Computed values

compound	symmetry	method	theoretical band gap [eV]
BaSiP$_2$	C2/c	r2SCAN meta-GGA	1.02
ordered Hg$_{0.5}$Cd$_{0.5}$S	P3m1	r²SCAN+rVV10	0.55
Rb$_2$Cu$_2$SnTe$_4$	Fmm2	r²SCAN+rVV10	0.34
BaMg$_2$Sb$_2$	P$\bar{3}$m1	HSE06 hybrid DFT	1.37
Li$_2$SiO$_3$	Cmc2$_1$	HSE06 hybrid DFT	7.16
AgZn2GaS4	I-42m	G0W0 with spin-orbit coupling	2.92
PdSi$_{31}$B$_{16}$P$_{16}$	C2	r2SCAN meta-GGA	0.12
TiBe$_8$Sn$_7$As$_{12}$P$_4$	P1	r²SCANh	1.32
Zn7Be8RuS16	P1	HSE06 hybrid DFT	1.22
La$_3$GaO$_6$	Cmc2$_1$	HSE06 hybrid DFT	5.47
InGa$_2$N$_3$	P6$_3$mc	DD-r²SCANH with spin-orbit coupling	1.96
Sb$_2$AsS$_2$	C2/m	HSE06 hybrid DFT	0.68
Ba$_5$In$_2$O$_2$	C2/m	HSE06 hybrid DFT	0.00
RuO$_4$	P$\bar{4}$3n	DD-r²SCANH with spin-orbit coupling	4.87
Pt$_{15}$HfSe$_{16}$	Fmm2	HSE06 hybrid DFT	0.00
SrZnZr7O16	P1	r²SCAN0	6.05